Computed values

| Compound | Space group | System | Theory | Result |
|---|---|---|---|---|
| Ag₅CuSn₂ | Pm | ε_[100] = -1.5%, uniaxial | SevenNet-0 (machine-learned potential) | E_strain 0.418 meV/atom; σ (uniaxial, tension positive) -0.495 GPa |
| CaCH2O3Cl | C2/m | -0.5% biaxial strain in the (001) plane | r2SCAN | E_strain 0.387 meV/atom; ⟨σ∥⟩ (tension positive) -0.773 GPa |
| Cd₃ZnTe₂Se₂ | Cmm2 | (010)-plane biaxial strain: +0.5% | Stillinger-Weber (force field) | E_strain 0.429 meV/atom; ⟨σ∥⟩ (tension positive) 0.468 GPa |
| kesterite Cu₂ZnGeTe₄ | - | (001)-plane biaxial strain: +0.8% | PBEsol | E_strain 0.765 meV/atom; ⟨σ∥⟩ (tension positive) 0.566 GPa |
| NiCu₅ | C2/m | ε_biax = +2% in the (001) plane, all other strains zero | EAM (force field) | E_strain 9.737 meV/atom; ⟨σ∥⟩ (tension positive) 6.460 GPa |
| Rb₂MgZnF₆ | P4/mmm | ε_biax = +1.5% in the (001) plane, all other strains zero | PBEsol | E_strain 2.670 meV/atom; ⟨σ∥⟩ (tension positive) 2.434 GPa |
| Ag₁₁CuSn₄ | Fmm2 | (010)-plane biaxial strain: -3% | PET-OMAD-S (machine-learned potential) | E_strain 10.30 meV/atom; ⟨σ∥⟩ (tension positive) -2.934 GPa |
| 2H-ZnS | - | ε_[0001] = +1.5%, uniaxial | Stillinger-Weber (force field) | E_strain 0.873 meV/atom; σ (uniaxial, tension positive) 0.936 GPa |
| Sc3InGa2N6 | Cm | -0.75% biaxial strain in the (001) plane | PBEsol | E_strain 1.169 meV/atom; ⟨σ∥⟩ (tension positive) -2.384 GPa |
| InGa₃P₃As | Cm | ε_biax = -3% in the (001) plane, all other strains zero | PET-OMat-S (machine-learned potential) | E_strain 21.65 meV/atom; ⟨σ∥⟩ (tension positive) -5.407 GPa |
| Sn2GeSi | Pmm2 | +3% biaxial strain in the (001) plane, other dimensions held | LDA | E_strain 19.14 meV/atom; ⟨σ∥⟩ (tension positive) 3.579 GPa |
| ZrCoBi | F4̄3m | +1.5% uniaxial deformation along [110], cell otherwise fixed | PET-OMAD-S (machine-learned potential) | E_strain 2.811 meV/atom; σ (uniaxial, tension positive) 3.040 GPa |